Calculated properties

Rb2PdSSe (space group Imm2), neutral Rb vacancy, 35-atom cell, from the pure elements by r²SCAN → E_form 2.56 eV
In3MoPt12 (space group P4/mmm), point defect V_{In}× (site 2 of 2), pure-element reservoirs, 32-atom supercell by rVV10 → E_form 2.36 eV
Hf3SSe7Sn (space group P3m1), point defect Sn_{Hf}× (site 3 of 3), pure-element reservoirs, 36-atom supercell by rVV10 → E_form 3.42 eV
HfLi2Na2O4 (space group C2/m), point defect V_{Li}×, pure-element reservoirs, 27-atom supercell by vdW-DF-cx (remark: doubtful: it includes the strain energy of another functional's geometry) → E_form 4.24 eV